MoSnS2Se2, sheet
functional: DFT-r2SCAN
density of electronic states g(E) within roughly 0.2 eV on either side of the Fermi level: 0.326 states/eV per atom

TiYAl₂O₆ (space group I-42m)
functional: PBEsol+U
total magnetic moment per atom: 0.1 μB per atom